First-principles data

[harmonic transition-state theory on r²SCAN+rVV10//rev-vdW-DF2] reaction IrF6* + Si* → IrF5* + SiF* on Si-terminated IrSi(011) (axes b < a < c) (remark: the same calculation in rev-vdW-DF2 missed its lab check on barriers; the path may rise further; only an estimate, as no saddle converged; further bonds break past the saddle): log10 of the forward rate coefficient in s⁻¹ per surface site at 200 °C, for unit coverages of the reactants = 7.9, log10 of the forward rate coefficient in s⁻¹ per surface site at 300 °C, for unit coverages of the reactants = 8.7, log10 of the forward rate coefficient in s⁻¹ per surface site at 400 °C, for unit coverages of the reactants = 9.3, log₁₀(k_−1/s⁻¹), reverse step, per site with θ = 1 for each reacting adsorbate, T = 300 °C = -14.5